According to LDA, Bi2NiAlO6 (R3) has a N(E) within ~0.2 eV of EF of 0.327 states/eV per atom, a spin polarisation near the Fermi level of 99.17 % and a highest spin moment of any atom of 0.740 μ_B.